compound & space group & case & functional & remark & result \\
\hline
trigonal PtSeTe & P3m1, trigonal & - & PBE+D3(BJ) & - & near-Fermi-level density of states (DOS, window half-width ≈ 0.4 eV) 0.324 states/eV per atom \\
orthorhombic PtCuAl4 & Cmme, orthorhombic & (110) surface plane, 4.4 Å film & GGA-PBEsol & - & near-Fermi-level density of states (DOS, window half-width ≈ 0.2 eV) 0.296 states/eV per atom \\
tetragonal ordered Mg0.6Zn0.4S & I4/mmm, tetragonal & neutral S vacancy defect (v_S) (next to 5 Mg and 1 Zn), 50-atom cell, from the pure elements & GGA-PBE & doubtful: it includes the strain energy of another functional's geometry & defect formation enthalpy ΔHf 3.5 eV \\
Hf3TiN4 & Pm-3m & Nb substituting for Ti, 1 in 4 & LDA & doubtful: it includes the strain energy of another functional's geometry & substitution energy E_sub 1.4 eV \\
monoclinic ordered Sn0.75Si0.25S2 & C2, monoclinic & - & PET-OMAD-S (machine-learned potential) & - & G_Hill 8.32 GPa; aggregate Young's modulus Y (VRH) 20.95 GPa; highest zone-center phonon frequency of the computed cell 529.6 cm⁻¹; excess enthalpy over a mechanical mixture of I-42d SnS2 and I-42d SiS2 -5.330 meV atom⁻¹; polycrystalline Poisson's ratio ν (Hill average) 0.259; polycrystalline longitudinal elastic wave velocity vl 2.756 km s⁻¹ \\
α-quartz GeO2 & - & (0001) surface plane, 7.5 Å film & HSE06@PBE & - & electron affinity (EA) 4.8 eV \\
Nb2AsP & P1 & Hf substituting for Nb (site 2 of 4), 1 in 12 & r²SCAN+rVV10 & - & computed E_LUMO − E_HOMO 0.000 eV \\
triclinic Mg2CdSnZn4O8 & P1, triclinic & - & HSE06@PBE & - & computed bandgap energy 1.7 eV \\